DFT results

a-Si3N4 surface bearing 4.3 NH2 groups and 4.3 NH groups per nm², reaction Ru(chd)(CO)3 → RuC9H8O3(NH2)* (in which the surface's Si-N bond parts, with what it took from the surface in brackets; Ru(chd)(CO)3 = tricarbonyl(1,3-cyclohexadiene)ruthenium) at a full inhibitor layer of acetic acid (bound by AcOH + NH2* → C2H3O2* + NH3; 4.3 per nm²), less one molecule per cell,, 1.16 nm² cell
functional: ωB97M-V//r2SCAN+rVV10
remark: not checked against measurements; its edge-sharing tetrahedra may be unusually reactive; one patch of a glass that a learned potential made; the slab has a lower form
transition-state energy (relative to the separated reactants): 0.58 eV
activation barrier (from the adsorbed state): 1.47 eV
shift of the transition-state energy by the inhibitor (inhibited less uninhibited surface, each at its best site): -0.39 eV
reaction energy (from the separated reactants to the adsorbed products): -0.81 eV

α-cristobalite SiO2(101) with 4.9 single silanols per nm², reaction O-AlMe2* + OH → O-AlMe(OH)* + Me (ligand's substitution by a radical; following O-H* + AlMe3 → O-AlMe2* + CH4; the grafted Al is bonded to one O and one OH of the surface), 1.63 nm² cell
functional: HSE06-D3(BJ)//r2SCAN+rVV10 with a ωB97M-V cluster correction
remark: not checked against measurements
transition-state energy (relative to the separated reactants): -1.98 eV
reverse barrier (from an intermediate): 0.45 eV
overall barrier (largest rise from any state to a later one, desorption included): 0.22 eV

pristine Cu(111), reaction HfCp2Cl2 → Hf(C5H5)2Cl* + Cl* (HfCp2Cl2 = dichlorobis(cyclopentadienyl)hafnium) at a full inhibitor layer of aniline (bound by aniline → C6H6N* + ½ H2; 5.4 per nm²), less one molecule per cell,, 1.48 nm² cell
functional: r2SCAN+rVV10
remark: not checked against measurements; a surface atom is drawn up, over an unknown barrier; from a constrained structure, not a true saddle
transition-state energy (relative to the separated reactants): 2.13 eV
activation barrier (from the adsorbed state): 2.79 eV
shift of the transition-state energy by the inhibitor (inhibited less uninhibited surface, each at its best site): 2.84 eV

pristine Ru(0001), reaction Ru(tmm)(CO)3 → C7H5O3Ru* + H* (by C-H scission; Ru(tmm)(CO)3 = tricarbonyl(trimethylenemethane)ruthenium) at a full inhibitor layer of bis(dimethylamino)dimethylsilane (bound by SiMe2(NMe2)2 → SiC6H17N2* + ½ H2; 1.9 per nm²), 1.57 nm² cell
functional: optB88-vdW//r2SCAN+rVV10
remark: not checked against measurements; an unconfirmed saddle; the inhibitors move aside, over an unknown barrier
transition-state energy (relative to the separated reactants): 0.60 eV
activation barrier (from the adsorbed state): 1.23 eV
shift of the transition-state energy by the inhibitor (inhibited less uninhibited surface, each at its best site): 3.33 eV

porous organosilicate glass (SiCOH) with a CH3:Si ratio of 2:3 (Si27C18O45H54 model), reaction Si-CH3 + H2O → Si-OH + CH4 of one molecule with one Si-CH3 bond, at one 1.84 Å bond picked for a low product, with the attacked Si bonded to 3 O and 1 C, and the leaving C to 3 H and 1 Si at angles of 110°, 111° and 111° to the bond
functional: PBE0-D3(BJ) on r2SCAN+rVV10 geometries
remark: barely checked against measurements; the glass is a bond-switching model; probably about 0.2 eV too low, to judge by coupled cluster on molecules
transition-state energy (relative to the free gas and the empty glass): 1.96 eV
activation barrier (from the molecule's lowest state beside the bond): 2.10 eV

OH-terminated amorphous Al2O3 (7.2 OH nm⁻²), reaction W(CO)6 → W(CO)5* + CO at a full inhibitor layer of aniline (bound by aniline + OH* → C6H6N* + H2O; 4.5 per nm²), less one molecule per cell,, 1.11 nm² cell
functional: r2SCAN+rVV10
remark: not checked against measurements; from a constrained structure, not a true saddle; one patch of a glass that a learned potential made; the slab has a lower form
transition-state energy (relative to the separated reactants): 2.25 eV
activation barrier (from the adsorbed state): 2.73 eV
shift of the transition-state energy by the inhibitor (inhibited less uninhibited surface, each at its best site): 1.71 eV

pristine W(110), reaction [C2H3O2]* + Mo(C6H6)2 → [C2H3O2]Mo(C6H6)* + C6H6 at a full inhibitor layer of acetic acid (bound by AcOH → C2H3O2* + ½ H2; 7.4 per nm²), less one molecule per cell,, 1.48 nm² cell
functional: optB88-vdW//r2SCAN+rVV10
remark: not checked against measurements; a lower path may exist; a structure isn't fully relaxed; from a constrained structure, not a true saddle; the top may be a constrained point on the way into the layer; the true top may be higher
transition-state energy (relative to the separated reactants): 2.67 eV

amorphous HfO2 with 6.7 OH per nm², reaction O-H* + Hf(NMe2)4 → O-Hf(NMe2)3* + HNMe2 (Hf(NMe2)4 = tetrakis(dimethylamido)hafnium) at a full inhibitor layer of CF3COOH (bound by CF3COOH + OH* → C2O2F3* + H2O; 4.2 per nm²), less one molecule per cell,, 1.19 nm² cell
functional: HSE06-D3(BJ)//r2SCAN+rVV10
remark: not checked against measurements; from a constrained structure, not a true saddle; one patch of a glass that a learned potential made
transition-state energy (relative to the separated reactants): -0.12 eV
activation barrier (from the adsorbed state): 0.76 eV
shift of the transition-state energy by the inhibitor (inhibited less uninhibited surface, each at its best site): 1.93 eV

amorphous phase of Zr2Al2O7, reaction Al-O + NH3 → Al-NH2 + H-O of one molecule with one Al-O bond, lowest found in a search over such bonds
functional: r2SCAN+rVV10
remark: barely checked against measurements; a learned potential made the glass; probably about 0.2 eV too low, to judge by coupled cluster on molecules; the search is unsure in glasses with a metal; the attacked bond doesn't fully break
transition-state energy (relative to the free gas and the empty glass): 0.98 eV

bare TiN(100), reaction RuCp2 → C10H9Ru* + H* (by C-H scission, on the surface's metal atoms; RuCp2 = bis(cyclopentadienyl)ruthenium) at a full inhibitor layer of aniline (bound by aniline → C6H6N* + ½ H2; 4.5 per nm²), less one molecule per cell,, 1.78 nm² cell
functional: optB88-vdW//r2SCAN+rVV10
remark: not checked against measurements; an unconfirmed saddle
transition-state energy (relative to the separated reactants): -0.21 eV
activation barrier (from the adsorbed state): 1.30 eV
shift of the transition-state energy by the inhibitor (inhibited less uninhibited surface, each at its best site): -0.88 eV

amorphous phase of Hf2Si2O5N2, reaction Hf-O + H2O → Hf-OH + H-O of one molecule with one Hf-O bond, at one 1.89 Å bond picked as typical, with the attacked Hf bonded to 3 O and 2 N, and the leaving O to 1 Si and 1 Hf at an angle of 157° to the bond
functional: r2SCAN on r2SCAN+rVV10 geometries
remark: barely checked against measurements; a learned potential made the glass; probably about 0.2 eV too low, to judge by coupled cluster on molecules; the search is unsure in glasses with a metal; the attacked bond doesn't fully break
transition-state energy (relative to the free gas and the empty glass): 1.21 eV
activation barrier (from the molecule's lowest state beside the bond): 1.49 eV